Simulation summary

Compound & Space group & Case & Theory & Mean density of states in a window of roughly ±0.4 eV centred on EF [states/eV per atom] & Largest on-site spin moment [Bohr magnetons] & E_strained − E_unstrained [meV per atom] & Average in-plane normal stress (+ tensile, − compressive) [GPa] \\
\hline
Zr2VN3 & C2/m & +1% biaxial strain in the (001) plane & PBEsol & 0.458 & 1.429 & 3.692 & 5.576 \\